Computed values

| formula | space group | case | functional | remark | result |
|---|---|---|---|---|---|
| wurtzite InN | - | substitutional erbium on the indium site | DD-RSH-CAM | - | distance from the Er atom to its nearest neighbour, N (charge 0) 2.22 Å; displacement of the Er atom from the lattice site (charge 0) 0.02 Å |
| Al₇BN₈ | Cm | Er atom occupying a B lattice site, alloy with ordered site occupancies | HSE | this charge state isn't settled | distance from the Er atom to its nearest neighbour, N (charge 0) 2.18 Å; displacement of the Er atom from the lattice site (charge 0) 0.18 Å; distance from the Er atom to its nearest neighbour, N (charge -2) 2.17 Å; displacement of the Er atom from the lattice site (charge -2) 0.16 Å |